crystal, space group, theory, volume [Å³ per atom]
rhombohedral GaAlIn2PAs3, "R3m, No. 160", MACE-MPA-0 (machine-learned potential), 26